DFT results

- gaseous CoH(CO), name: carbonylhydridocobalt: ωB97X-D3(BJ) ZPVE 0.371 eV, lowest vibrational frequency in the harmonic approximation 240 cm-1, highest ν_harm 2180 cm-1
- bare TiN(100), MoO2Cl2 adsorbed on a full inhibitor layer of butyltrihydroxysilane (bound by Si(nBu)(OH)3 → SiC4H11O3* + ½ H2; 5.6 per nm²), 1.78 nm² cell, gas at 10 Pa: transition-state theory on rev-vdW-DF2//r2SCAN+rVV10 (remark: not checked against measurements; with estimated vibrations) common logarithm of the fraction of sites occupied by the intact molecule at equilibrium at 400 °C, disregarding reactions -10.9